First-principles data

Cu2InGaSe4 in I-4 | PBEsol | lattice parameter a 5.672 angstrom | c-axis lattice parameter 11.35 angstrom